Simulation summary

We ran HSE06-D3(BJ)//r2SCAN+rVV10 on the etch step (*Si)SiHF2 + H2O(g) → *SiH + SiHF2(OH)(g) (H2O breaking the last Si-Si back bond) on H-Si(111) surface with each top Si atom singly terminated (1.15 nm² supercell) (remark: its k-points omit Γ, so the gap may be too wide) and found that its lowest unoccupied level of the slab (after the step, with any gaseous product gone, relative to vacuum) is -3.43 eV.